Simulation summary

| crystal | space group | case | theory | remark | energy difference ΔE with respect to the I4̄ arrangement having 100% dissimilar-atom pairs [meV atom⁻¹] |
|---|---|---|---|---|---|
| tetragonal AlAgGeO₄ | #82 | I4̄-type order, 33% pairs of dissimilar atoms | HSE12s | doubtful: it includes the strain energy of another functional's geometry | 59.44 |
| tetragonal AlGaAgNaO₄ | #82 | I4̄-type order, 33% pairs of dissimilar atoms | SevenNet-l3i5 (machine-learned potential) | - | -1.506 |
| CsRbOsO4 | C2 | - | B1WC | doubtful: it includes the strain energy of another functional's geometry | -0.218 |
| tetragonal AgNaBeSiSe₄ | #82 | I4̄-type order, 33% pairs of dissimilar atoms | HSE06 | - | 92.05 |